HSE12 predicts that Ag2NiSn [P4/nmm] (remark: doubtful: it relaxed to a cell whose proportions differ from the given one's by over 8%) has an average DOS within approximately ±0.2 eV of the Fermi level of 0.245 states/eV per atom.
rVV10 gives TiW2Se4Te2 [P3m1] an average DOS within approximately ±0.2 eV of the Fermi level of 0.423 states/eV per atom.